Calculated properties

| Crystal | Space group | System | Method | Result |
|---|---|---|---|---|
| MgLaRhGe<sub>2</sub> | I-4m2, No. 119 | - | DFT (PBEsol) | lowest optical phonon at the zone centre (negative if imaginary) 103.4 cm⁻¹; resistivity from phonons at 300 K (in the basal plane) 25.47 μΩ cm; resistivity from phonons at 300 K (along c) 28.10 μΩ cm; electron-phonon coupling constant λ 0.234; electrons' mean free path at 300 K 8.877 nm |
| NbMo<sub>5</sub> | Cmmm, No. 65 | - | hybrid DFT (HSE06) | lowest optical phonon at the zone centre (negative if imaginary) 151.6 cm⁻¹ |
| ScIrRhGa | F-43m | on the lattice of ScIrCoGa | BEEF-vdW | lowest optical phonon at the zone centre (negative if imaginary) 175.5 cm⁻¹ |
| stannite Ag<sub>2</sub>CdSnSe<sub>4</sub> | - | - | optB88-vdW | lowest optical phonon at the zone centre (negative if imaginary) 23.24 cm⁻¹ |
| MgHf<sub>2</sub>Au<sub>3</sub> | P4/mmm, No. 123 | at 2.5 GPa | PET-OMat-S (machine-learned potential) | lowest optical phonon at the zone centre (negative if imaginary) 50.91 cm⁻¹ |
| Ga<sub>3</sub>BNSb<sub>3</sub> | Amm2, No. 38 | on the lattice of Ga3BNAs3 | DFT (PBEsol) | lowest optical phonon at the zone centre (negative if imaginary) -56.15 cm⁻¹ |
| SrN3I | P21/m | - | DFT (r2SCAN) | lowest optical phonon at the zone centre (negative if imaginary) 48.09 cm⁻¹; mean electronic relative permittivity 3.534; long-wavelength refractive index (mean over directions) 1.880 |
| Ti2Rh | I4/mmm | -1.2% biaxial strain in the (001) plane | hybrid DFT (HSE06) | lowest optical phonon at the zone centre (negative if imaginary) 180.4 cm⁻¹ |
| Sn<sub>3</sub>PtS<sub>6</sub>Se<sub>2</sub> | P3m1, No. 156 | +2.4% uniaxial strain along [11-20], other dimensions held | rVV10 | lowest optical phonon at the zone centre (negative if imaginary) 14.61 cm⁻¹ |
| In<sub>2</sub>Al<sub>2</sub>NP<sub>3</sub> | Amm2, No. 38 | on the lattice of In2Al2NAs3 | hybrid DFT (HSE06) | lowest optical phonon at the zone centre (negative if imaginary) 51.45 cm⁻¹ |
| Sc<sub>3</sub>CdGa<sub>2</sub> | P4/mmm, No. 123 | - | PET-OMAD-S (machine-learned potential) | lowest optical phonon at the zone centre (negative if imaginary) 91.47 cm⁻¹ |
| Cd<sub>5</sub>Hg<sub>2</sub>S<sub>6</sub>Se | Imm2, No. 44 | +1% uniaxial strain along [100] | PET-OMat-S (machine-learned potential) | lowest optical phonon at the zone centre (negative if imaginary) 23.84 cm⁻¹ |
| In<sub>2</sub>SnS | I-42d, No. 122 | +0.75% biaxial strain in the (001) plane | DFT (PBEsol) | lowest optical phonon at the zone centre (negative if imaginary) 37.29 cm⁻¹ |
| InAl<sub>3</sub>SbAs<sub>3</sub> | Pm, No. 6 | - | MACE-MPA-0 (machine-learned potential) | lowest optical phonon at the zone centre (negative if imaginary) 50.17 cm⁻¹ |
| ZrCr5Ga2 | P-4m2 | - | hybrid DFT (HSE06) | lowest optical phonon at the zone centre (negative if imaginary) 130.1 cm⁻¹ |
| YCoZnAl<sub>2</sub> | I4mm, No. 107 | - | DFT (r2SCAN) | lowest optical phonon at the zone centre (negative if imaginary) 111.2 cm⁻¹ |
| RbAlGeBr<sub>6</sub> | P312, No. 149 | - | DFT (PBEsol) | lowest optical phonon at the zone centre (negative if imaginary) 11.03 cm⁻¹; mean electronic relative permittivity 3.574; long-wavelength refractive index (mean over directions) 1.891; birefringence (extraordinary less ordinary index) -0.276 |
| wurtzite CdO | P6<sub>3</sub>mc, No. 186 | -1% uniaxial strain along [1-100] | DFT (r2SCAN) | lowest optical phonon at the zone centre (negative if imaginary) 55.69 cm⁻¹ |
| Li<sub>2</sub>Ca<sub>2</sub>SbBi | P-6m2, No. 187 | - | DFT (PBEsol) | lowest optical phonon at the zone centre (negative if imaginary) -69.73 cm⁻¹ |
| WNi<sub>4</sub> | I4/m, No. 87 | +2% uniaxial strain along [100], other dimensions held | CHGNet 0.3.0 (machine-learned potential) | lowest optical phonon at the zone centre (negative if imaginary) 111.6 cm⁻¹ |
| D022 TaAl3 | I4/mmm | -1% biaxial strain in the (100) plane | PET-OMat-S (machine-learned potential) | lowest optical phonon at the zone centre (negative if imaginary) 171.0 cm⁻¹ |
| Ag<sub>2</sub>SnH<sub>6</sub> | P-3m1, No. 164 | - | MACE-MPA-0 (machine-learned potential) | lowest optical phonon at the zone centre (negative if imaginary) -128.4 cm⁻¹ |
| CsVS2 | C2/c | -3% uniaxial strain along [010], other dimensions held | DFT (PBEsol) | lowest optical phonon at the zone centre (negative if imaginary) 47.70 cm⁻¹ |
| Ti<sub>2</sub>Te<sub>3</sub> | R-3m, No. 166 | - | r2SCAN+rVV10 | lowest optical phonon at the zone centre (negative if imaginary) 55.25 cm⁻¹ |